First-principles data

orthorhombic vanadium(V) oxide (space group #62) | r²SCAN | ρ 3.36 g/cm³ | energy relative to competing phases 12 meV/atom | cohesive energy per atom 5.80 eV/atom; vs experiment: V2O5 (Pmmn): density 3.357 g/cm³; V2O5 (orthorhombic, Pmmn): cohesive energy 3802 kJ/mol (atomization energy at 0 K)
tetragonal MoCu2Te4 (space group #121), spin-restricted | r2SCAN+rVV10 | ρ 6.31 g/cm³ | cohesive energy per atom 3.59 eV/atom
orthorhombic In3GdO6 (space group #73) | r²SCAN | ρ 7.20 g/cm³ | energy relative to competing phases 45 meV/atom | cohesive energy per atom 5.10 eV/atom
rhombohedral SnSb3Te (space group #166) | r2SCAN+rVV10 | ρ 6.42 g/cm³ | energy relative to competing phases 18 meV/atom | cohesive energy per atom 2.97 eV/atom | density of states at the Fermi energy 0.09 per eV per atom